At the MACE-MPA-0 (machine-learned potential) level, AuSbZr2O6 (P4/mmm) shows a volume of 14.1 A^3/atom.
According to DFT-PBE, In2GaAlN4 (P3m1) has a volume of 13.6 A^3/atom.
According to DFT-PBEsol, Hf5Zr5Pt6 (Amm2) (+1% biaxial strain in the (001) plane) has a volume of 19.2 A^3/atom.
At the DFT-PBEsol level, spinel MnRh2O4 (under biaxial strain of -1.2% in the (001) plane) shows a volume of 11.0 A^3/atom.
At the DFT-PBE level, CoCuAl2 (P4/mmm) (at 2.5 GPa) shows a volume of 12.3 A^3/atom.
According to DFT-PBEsol, Mg4CdZnO6 (P2/m) (at 16 GPa) has a volume of 9.3 A^3/atom.
At the revPBE level, InBSb2 (P3m1) shows a volume of 27.2 A^3/atom.
At the LAK level, AlGa2BN4 (Pm) shows a volume of 9.9 A^3/atom.